Within DFT (PBEsol), cubic ZrVF6 (#225) is found to have a formation energy from the elements of -3.3 eV per atom.
Within DFT (r2SCAN), monoclinic CdGa2Te2Se2 (#5) is found to have a formation energy from the elements of -0.6 eV per atom.
Within DFT (r2SCAN), double perovskite LiPr2IrO6 is found to have a formation energy from the elements of -2.5 eV per atom.
Within DFT (r2SCAN), orthorhombic ScMgGe (#62) is found to have a formation energy from the elements of -0.6 eV per atom.
Within DFT (PBE), rhombohedral BaHf(BO3)2 (#148) is found to have a formation energy from the elements of -3.0 eV per atom.
ThMnCuGe2 (I-4m2) was studied in DFT (r2SCAN), where its formation energy from the elements equals -0.5 eV per atom.
Within r2SCAN+U, manganese metasilicate perovskite is found to have a formation energy from the elements of -2.5 eV per atom. Experiment gives MnSiO3 (pyroxmangite, P-1) a formation enthalpy of -1323 kJ/mol, or -2.7414 eV/atom (298 K).
Ti2V7Fe (P4/mmm) was studied in DFT (r2SCAN), where its formation energy from the elements equals 0.0 eV per atom.
monoclinic CuFe2Sn2O6(OH)4 (#14) was studied in PBE0, where its formation energy from the elements equals -1.4 eV per atom.
trigonal ordered Rb0.5NaLi0.5BeF4 (#164) was studied in DFT (r2SCAN), where its formation energy from the elements equals -3.3 eV per atom.
ScInN2 (Pmn21) was studied in DFT (r2SCAN), where its formation energy from the elements equals -1.0 eV per atom.
beta-titanium trichloride was studied in r2SCAN+U, where its formation energy from the elements equals -1.9 eV per atom. When TiCl3 (α, R-3) is measured, the formation enthalpy is -721.3 kJ/mol (298 K).